Calculated properties

Calculations on orthorhombic MoLaO3 in Pnma, #62 with derived from the RPA on the spins' coupling (on r2SCAN+U's orbitals) yield an energy gain of the best antiparallel spin arrangement over parallel alignment in the random phase approximation of 134 meV per magnetic atom.